tetragonal AgScGeS4 (I-4) by PET-OMAD-S (machine-learned potential) -> energy of formation -0.8 eV/atom
tetragonal MoCuZn (P4mm), lattice parameters set to MoIrZn values by HSE06 hybrid DFT -> calculated band gap 0.0 eV
zinc-blende SiGe (F-43m) by GFN1-xTB (tight binding) -> calculated band gap 0.3 eV; vs observed: Si0.5Ge0.5 (alloy, amorphous): optical gap = 1.43 eV (film, hydrogenated a-Si,Ge:H, about 50 at.% Ge, magnetron sputtered, Tauc plot)
Hf2S3Se (C2/m) by r²SCAN+D3(BJ)-ATM -> volume 24 Å³/atom
wurtzite AlN, uniaxial [0001] strain of +1%, laterally clamped by PBEsol+D3(BJ) -> energy relative to the unstrained cell 0.942 meV/atom, uniaxial stress, positive in tension 3.582 GPa
La2Rh4NiPdB2 (I4/mmm) by HSE12 -> density of states within about 0.4 eV of the Fermi level 0.141 states/eV per atom, shear modulus (Hill average) 62.89 GPa, Young's modulus (Hill average) 168.3 GPa, highest zone-centre vibration of the computed cell 583.7 cm⁻¹, energy of mixing from LaRh2NiB and LaRh2PdB in the P4/mmm structure -0.626 meV/atom, Poisson's ratio (Hill average) 0.338
orthorhombic Cs2InAs (Amm2) by PBE0-1/3 -> calculated band gap 1.7 eV
trigonal SnSi2 (P3m1), biaxial ε_∥ = +3.6%, (0001) plane by SevenNet-0 (machine-learned potential) -> energy relative to the unstrained cell 18.77 meV/atom, mean in-plane stress, positive in tension 3.123 GPa
cubic Hf3TiZn4 (Im-3m) by HSE06 hybrid DFT (remark: doubtful: the cell and its end members may not have kept one structure) -> energy of mixing from TiZn and HfZn in the P4/mmm structure 32.62 meV/atom
orthorhombic Cs2AuCl (Cmcm), biaxial ε_∥ = -1.2%, (001) plane by BEEF-vdW (remark: doubtful: it relaxed to a cell whose proportions differ from the given one's by over 8%) -> volume 47 Å³/atom
tetragonal Mg4LaZn (P4/mmm) by MACE-MPA-0 (machine-learned potential) -> energy of formation -0.1 eV/atom
tetragonal TiRh2Ge2 (I4/mmm), biaxial ε_∥ = +1%, (001) plane by TM -> density of states within about 0.2 eV of the Fermi level 0.592 states/eV per atom
HgGeF6 (R-3) by vdW-DF2 -> lowest optical phonon at the zone centre (negative if imaginary) 95.81 cm⁻¹
orthorhombic W3Ir5 (Amm2) by DFT (PBEsol) (remark: without LO-TO splitting) -> top optical phonon 205 cm-1
InGa2Al3As6 (P3m1) by vdW-DF3-opt2 -> energy of formation -0.4 eV/atom
orthorhombic In5N2P2As (Imm2) by MACE-MPA-0 (machine-learned potential) -> shear modulus (Hill average) 28.34 GPa, Young's modulus (Hill average) 75.70 GPa, Poisson's ratio (Hill average) 0.336, Vickers hardness (empirical estimate) 4.279 GPa, longitudinal speed of sound in a polycrystal 4.572 km/s, transverse speed of sound in a polycrystal 2.273 km/s